## orthorhombic CGd₂IN₃ (space group Cmmm)
DFT (r2SCAN) results
second-order elastic constant C11: 127 GPa
second-order elastic constant C12: 53.7 GPa
second-order elastic constant C13: 48.4 GPa
second-order elastic constant C22: 200 GPa
second-order elastic constant C23: 54.7 GPa
second-order elastic constant C33: 144 GPa